When Ni4CrZrTe6 (#6) (lattice fixed to that of ZrTiNi4Te6) is calculated with r2SCAN+rVV10 (remark: doubtful), the net magnetization is 0.04 μB/atom.

We ran PBE0-1/3 on SrBiFeNbO6 (R3) (-2.25% biaxial strain in the (0001) plane, other dimensions held) and found that its maximum site-projected spin moment is 3.685 μB.